DFT results

a free-standing (010) film of 2 cation layers cut from non-polar orthorhombic (Pbcn) HfO2, indexed on a 4.9 × 5.7 × 5.2 Å cell, bare
functional: HSE06 on r2SCAN+rVV10 geometries
remark: not checked against measurements
surface energy γ (mean of both faces): 1.35 J/m^2
ΔE vs. bulk monoclinic (P21/c): 1143.3 meV per cation
bulk energy of the parent phase with respect to monoclinic P21/c bulk: 65.5 meV per cation
absolute difference in E_vac between the top and bottom surfaces: 0.00 eV

Ru(0001), with a quarter layer of O in hcp hollows (2×2), B atom (bonded to 3 C, and to O of the surface) of intact adsorbed BMe3, coverage 0.99 per nm²
functional: PBEsol ΔSCF on r2SCAN+rVV10 geometries
remark: its lab check passed, but had no case like this
binding energy Eb of the boron 1s level with respect to the Fermi energy after calibration to one experimental line: 188.36 eV

COH* → OH* + C* on Si-terminated tetragonal MoSi₂(112)
functional: optB88-vdW//rev-vdW-DF2
remark: the same calculation in rev-vdW-DF2 missed its lab check
intrinsic activation energy of the surface step, from the adsorbed reactant: 1.02 eV

rutile TiO₂–SiO₂ with (001) superlattice ordering, 5 and 1 cation planes in turn, stress-free, space group C2/m
functional: PBEsol
remark: not checked against measurements
lowest zone-centre optical mode frequency (36-atom cell, LO–TO splitting neglected): 73 cm^-1
highest Γ-point optical phonon frequency (36-atom cell, without LO-TO splitting): 812 cm^-1

NiAl in Pm-3m, Rh on Ni's site, rich limits set by the pure elements or spontaneous vacancies, ignoring other compounds
functional: optB86b-vdW on r2SCAN geometries
remark: not checked against measurements
solution energy of Rh under Ni-rich conditions, relative to bulk Rh: -0.58 eV
solution energy of Rh under Al-rich conditions, relative to bulk Rh: -1.64 eV

amorphous In-Ga-Zn-O (In:Ga:Zn = 2:3:1), hydroxyl's H at interstitial H (charge -1; with two electrons trapped on metals)
functional: HSE06 on r2SCAN geometries
remark: such values missed their lab check, which had only other elements; a learned potential made the glass; some sites may ionize in a larger cell; some sites include a lasting rearrangement of the glass; most sites are probably less stable than at charge +1
avg. absolute ²H QCC (C_Q, 8 sites): 0.215 MHz
unsigned quadrupolar coupling C_Q of the ²H nucleus, lowest value among 8 sites: 0.180 MHz
largest absolute ²H quadrupole coupling constant C_Q among 8 sites: 0.282 MHz
1σ spread in the magnitude of C_Q(²H) across 8 sites: 0.031 MHz

pristine Rh(111), surface Rh atom (bonded to 9 Rh, and to O of the adsorbate; 0.1 Å above the adsorbate-free surface's top heavy atom) beside intact adsorbed iPrOH, coverage 1.01 per nm²
functional: r2SCAN+rVV10
min. Rh-Rh bond distance: 2.68 Å
largest bond length d(Rh–Rh): 2.70 Å
distance from surface Rh to the bonded O atom of the adsorbate: 2.22 Å

In dangling bond (backed by two As and one O) with Si in place of the In near the interface of HfO2 on In-terminated InAs(001), 0.2 Å into the InAs from interface 1, the upper cation-terminated (001) face of InAs against HfO2
functional: TASK
remark: one site in one model; shallow levels aren't counted
charge state stable throughout the band gap of InAs: 1 e

clean RuAl(110), I atom (in I3Ti; bonded to Ti, and to Al and 2 Ru of the surface) of reacted TiI4 (split into I3Ti (on Al and Ru) and I (on Al and Ru)), coverage 1.00 per nm²
functional: PBEsol ΔSCF on r2SCAN+rVV10 geometries
remark: not checked against measurements; other products may be lower
core-level I 3d5/2 binding-energy shift (relative to I bonded to Ti in gaseous titanium tetraiodide, after adding the adsorbate-free surface's work function): -1.45 eV

amorphous SiO2 with 4.1 OH per nm², reaction Ru(dmbd)(CO)3 → Ru(dmbd)(CO)2* + CO (Ru(dmbd)(CO)3 = tricarbonyl(2,3-dimethylbutadiene)ruthenium) at a full inhibitor layer of trimethoxy(propyl)silane (bound by Si(nPr)(OMe)3 + H* → SiC5H13O2* + CH4O; 2.8 per nm²), less one molecule per cell,, 1.45 nm² cell, gas at 10 Pa
functional: transition-state theory on ωB97M-V//r2SCAN+rVV10
remark: not checked against measurements; a spectator ligand has slipped on or left its metal; from a constrained structure, not a true saddle; one patch of a glass that a learned potential made; the products lie above the transition state; the separated products may be too high; the slab has a lower form; with estimated vibrations
log10 of the net turnover frequency in s⁻¹ at 150 °C, neglecting competing reactions: -21.2
log10 of the net turnover frequency in s⁻¹ at 250 °C, neglecting competing reactions: -17.3
log10 of the net turnover frequency in s⁻¹ at 350 °C, neglecting competing reactions: -14.6

amorphous InGaZnO₄ cooled from the melt at 270 K/ps, 17 O atoms (those within 4 Å of the defect) at an O vacancy holding two H (charge 0; as two H on metals; the missing O was bonded to 1 In, 1 Ga and 2 Zn; nearest metals Ga at 1.9 Å, Zn at 2.1 Å, Zn at 3.1 Å, In at 3.3 Å and In at 3.4 Å)
functional: r²SCAN
remark: not checked against measurements; a learned potential made the glass; includes a lasting rearrangement of the glass
initial-state contribution to the mean oxygen 1s binding-energy shift from the same atoms in the absence of the defect: -0.05 eV

gas-phase dissociation Ta(NtBu)(NEtMe)2⁻ → Ta(NEtMe)2 + NtBu⁻
functional: ωB97M-V//ωB97X-D3(BJ)
remark: not checked against measurements
0 K dissociation energy: 6.07 eV

amorphous In-Ga-Zn-O (In:Ga:Zn = 10:1:1), O atom (bonded to 3 In and 1 Zn; 1.88 Å from the defect) at an O vacancy (charge +2; the missing O was bonded to 2 In, 1 Ga and 1 Zn; nearest metals Zn at 1.9 Å, In at 2.3 Å, In at 2.5 Å, Ga at 2.5 Å and Ga at 3.6 Å)
functional: LAK on r2SCAN geometries
remark: such values missed their lab check; a learned potential made the glass
¹⁷O quadrupole coupling constant (C_Q): -3.00 MHz

wurtzite GaN containing 8.33 at.% scandium relative to total cations, (0001) film at -3% biaxial strain, one quasi-random Ga44Sc4N48 cell, single domain
functional: PBEsol
remark: not checked against measurements
elastic tensor component C11: 361 GPa
elastic tensor component C12: 168 GPa
elastic tensor component C13: 117 GPa
elastic tensor component C33: 402 GPa
elastic tensor component C44: 76 GPa

short-circuited metal-insulator-metal stack (metal: Pt(111), insulator: wurtzite Al₀.₆₇Sc₀.₃₃N(0001)), 8 cation planes thick, ordered alloy with zigzag chains of the rarer cation, fcc Pt strained to fit the film, abrupt single-domain model, with Si in place of all the outermost cations at its top interface
functional: LDA on r2SCAN+rVV10 geometries
remark: not checked against measurements; an electrode reconstructed
ΔΦBn (mean of top and bottom interfaces, up minus down polarization): 0.15 eV
Eup − E_down per unit area: 0.54 J/m^2

Ru substituting for one Cu atom in the first layer of the Cu(111) surface
functional: BEEF-vdW on rescaled rev-vdW-DF2 geometries
remark: the same calculation in rev-vdW-DF2 missed its lab check on pure metals
ΔE_sub (Ru from Ru(s), Cu to Cu(s)): 1.36 eV
seg. energy (ref. like site at depth 4.1 Å, negative favors this site): 0.46 eV